Computed values

compound & symmetry & theory & remark & result \\
\hline
MgCoSn2V3(PO4)6 & P1 & r2SCAN+U shifted to the HSE06 gap & - & n(0) 1.87; electronic part of the relative permittivity (ε$_{el}$) 3.51; refractive index n (λ = 589 nm) 1.66; zero-frequency electronic birefringence Δn(0) 0.112; birefringence (λ = 589 nm) 0.278; energy at which direct absorption first reaches 1 per micrometre 1.85 eV \\
CaFe$_{2}$B$_{6}$ & Immm & r²SCAN & - & Ca-site V$_{zz}$ 0.97 ×10²¹ V/m²; Ca quadrupolar asymmetry parameter η$_{Q}$ 0.56; Ca NQCC (absolute value) 0.953 MHz; highest nuclear quadrupole resonance frequency of calcium 0.197 MHz; Fe-site V$_{zz}$ -5.47 ×10²¹ V/m²; Fe quadrupolar asymmetry parameter η$_{Q}$ 0.71 \\
Ba$_{2}$MgAu$_{4}$Al$_{3}$ & P$\bar{4}$m2 & r²SCAN & - & d$_{NN}$(Au–Al) 2.65 Å; d$_{NN}$(Mg–Au) 2.73 Å; d$_{NN}$(Ba–Au) 3.49 Å \\
KCaCuF$_{6}$ & Imma & r²SCAN & - & mean Bader charge on potassium atoms 0.92 e; mean Bader charge on calcium atoms 1.70 e; mean Bader charge on copper atoms 1.75 e; mean Bader charge on fluorine atoms -0.73 e \\
BaFeF$_{6}$ & R$\bar{3}$m & r2SCAN+U & - & (ρλ)_max (worst transport axis) 49.7 ×10⁻¹⁶ Ω m²; transport spin polarization 100 % \\
Y$_{3}$ZnGe$_{3}$ & C2/m & r²SCAN & - & electronic DOS at the Fermi energy 0.43 per eV per atom \\
Ca$_{3}$Al$_{2}$ & C2/c & r²SCAN & - & (ρλ)_max (worst transport axis) 30.6 ×10⁻¹⁶ Ω m² \\
C15 SmRh$_{2}$ & - & r²SCAN & - & G 59.9 GPa; modulus of elasticity in tension 160 GPa; Poisson's ratio (μ) 0.33; calculated density 11 g/cm3; K 161 GPa; A$_{U}$ 0.35 \\
Ca$_{3}$Pd$_{4}$In$_{4}$ & Immm & r²SCAN & - & B$_{0}$ 75 GPa \\
LaPd$_{4}$Zn & Cmmm & r²SCAN & metallic, and in good metals electrons carry most of the heat & Pugh's ratio B/G 2.93; longitudinal sound velocity 4.43 km/s; shear wave velocity 2.15 km/s; Debye velocity 2.41 km/s; Debye characteristic temperature 274 K; κ$_{min}$ 0.70 W/mK \\
Y$_{6}$IrAs$_{2}$ & P$\bar{6}$2m & r2SCAN+rVV10 & - & mean atomic volume 24.8 Å³/atom \\
Ta4ZnGa & P4/mcc & r²SCAN & - & unscreened free-carrier plasma energy ħω_p 3.72 eV; lowest bare plasma energy over all polarisations 3.05 eV; ħω of the lowest plasmon 19.49 eV; solar absorptance of an opaque sample 45 %; T$_{vis}$ of a 10 nm film 20 %; width of the photon-energy range with hyperbolic dispersion 0.00 eV \\
Ag3SbCl2F6 & C2/m & r²SCAN & - & 3p-projected electron count per Cl site in the occupied bands 5.5; chlorine 3p band centre (filled states only, valence band top at zero) -2.92 eV; 2p-projected electron count per F site in the occupied bands 5.6; fluorine 2p band centre (filled states only, valence band top at zero) -5.06 eV \\
CrP2 & Cmc21 & HSE06 & - & calculated energy band gap 0.25 eV \\
SiHTe & C2/m & r2SCAN+rVV10 & - & mean atomic volume 27.1 Å³/atom \\
C$_{22}$H$_{14}$Br$_{2}$N$_{2}$ & Pnc2 & r2SCAN + SOC & - & magnitude of the valence-band spin splitting 0.00 meV; conduction band spin-splitting energy 0.00 meV \\